r²SCAN gives the (0001) surface of rosiaite-type PbSb₂O₆ (remark: may be polar) a surface energy of 1.5 J/m².